{"compound": "In5GaSe4S2", "space_group": "Cm", "system": "sheet, 1 layer", "method": "PBE+D3(BJ)", "mean nearest-neighbour (NN) spacing [Å]": 2.551, "vertical height h between the lowest and highest atoms [Å]": 5.507, "a [Å]": 3.932, "b-axis lattice constant [Å]": 20.39}
{"compound": "In4N2PAs", "space_group": "I-42m", "system": "Vac_As⁰ defect, 32-atom cell, chemical potentials of the pure elements", "method": "PBEsol", "formation energy [eV]": 1.22}
{"compound": "YLiSe2", "space_group": "R-3m", "system": "Zr_Y defect, doped with 25% zirconium", "method": "mBJ", "remark": "doubtful", "total magnetic moment per cell [Bohr magnetons]": 0.001, "largest on-site spin moment [Bohr magnetons]": 0.000}
{"compound": "Al2CS", "space_group": "R-3m", "method": "PET-OMAD-S (machine-learned potential)", "lowest Γ-point phonon frequency excluding acoustic modes (imaginary reported as negative) [cm⁻¹]": 105.4}
{"compound": "IrNi", "space_group": "P4/mmm", "method": "r²SCAN", "V/N [A^3/atom]": 12.4}
{"compound": "Sn5Sb", "space_group": "Cm", "method": "PBE", "formation energy [eV/atom]": 0.03}
{"compound": "ZrLi2N2", "space_group": "P-3m1", "system": "Vac_N⁰ defect, 45 atoms/cell", "method": "PBE", "remark": "doubtful", "total magnetic moment per cell [Bohr magnetons]": 0.313, "largest on-site spin moment [Bohr magnetons]": 0.019}
{"compound": "TiSi", "space_group": "Cmmm", "system": "Zr_Ti defect, substitution level 1/16", "method": "PBE", "a [Å]": 3.661, "b-axis lattice constant [Å]": 4.248, "lattice parameter c [Å]": 3.813, "mean distance between the dopant and its 12 nearest neighbours [Å]": 2.842, "change in cell volume per atom [%]": 1.597}
{"compound": "zinc-blende ZnSe", "method": "PBE", "a [Å]": 5.736, "crystallographic density Dx [g/cc]": 5.081, "mean nearest-neighbour (NN) spacing [Å]": 2.484, "Se–neighbour distance averaged over the 4 closest atoms [Å]": 2.484, "experimental value": "a = 5.66 Å (cF8), density = 5.26 g/cm³ (cubic)"}
{"compound": "SnGe2", "space_group": "P3m1", "method": "TPSS", "average DOS within approximately ±0.4 eV of the Fermi level [states/eV per atom]": 0.092}
{"compound": "MoW3S2Se6", "space_group": "Pm", "system": "Mo_W⁰ defect (site 2 of 3), 24 atoms/cell", "method": "GFN1-xTB (tight binding)", "calculated width of the largest electronic gap close to EF [eV]": 1.309, "calculated energy gap between occupied and unoccupied states [eV]": 1.309}
{"compound": "ZrC", "space_group": "P6_3mc", "method": "HSE06@PBE", "calculated width of the largest electronic gap close to EF [eV]": 1.237, "calculated energy gap between occupied and unoccupied states [eV]": 1.237}
{"compound": "CuInTe2", "space_group": "P-4m2", "system": "sheet, 1 layer", "method": "PBE+D3(BJ)", "cleavage energy [J/m^2]": 0.47}
{"compound": "wurtzite ZnO", "space_group": "P63mc", "system": "(10-10) surface, 11.2 Å film", "method": "PBEsol", "mean nearest-neighbour (NN) spacing [Å]": 1.918, "z_max − z_min of the slab's atomic positions [Å]": 9.378, "separation of the closest pair of atoms [Å]": 1.845}
{"compound": "ordered Ga0.5Al0.5Sb", "space_group": "R3m", "system": "Ga_Sb⁰ defect (next to 3 Al and 1 Ga), 28-atom cell, chemical potentials of the pure elements", "method": "r²SCAN", "remark": "doubtful: it includes the strain energy of another functional's geometry", "formation energy [eV]": 2.17}
{"compound": "ordered Ge0.5Si0.5O2 (0 0 1) surface", "space_group": "P2_1", "system": "thickness t = 7.0 Å", "method": "PBE0@PBE", "EA [eV]": 4.22}
{"compound": "YLaC2I2", "space_group": "Cm", "method": "WC", "remark": "doubtful: it includes the strain energy of another functional's geometry", "formation energy [eV/atom]": -1.02}
{"compound": "ordered PtGe0.5Si0.5 (0 1 0) surface", "space_group": "P2_1/m", "system": "thickness t = 3.6 Å", "method": "PET-OMAD-S (machine-learned potential)", "surface formation energy [J/m^2]": 1.16}
{"compound": "Al2GaAs3", "space_group": "I-4m2", "method": "MACE-MPA-0 (machine-learned potential)", "V/N [A^3/atom]": 23.5}
{"compound": "Al4P2AsSb (11-20) surface", "space_group": "R3m", "system": "thickness t = 8.1 Å", "method": "revPBE", "ionisation energy [eV]": 4.93}
{"compound": "SnGeO4", "space_group": "Cmmm", "method": "r²SCAN", "V/N [A^3/atom]": 10.7}
{"compound": "Pt3S2Se4", "space_group": "C2/m", "method": "PBE+D3(BJ)", "formation energy [eV/atom]": -0.40}
{"compound": "InSc5N6", "space_group": "Cmmm", "method": "PBE", "remark": "doubtful", "directionally averaged hole effective mass (harmonic mean) [m0]": 0.340}
{"compound": "Mo2SSe2Te", "space_group": "P3m1", "system": "Mo_S⁰ defect, 24 atoms/cell", "method": "r²SCAN", "total magnetic moment per cell [Bohr magnetons]": 2, "largest on-site spin moment [Bohr magnetons]": 1.943}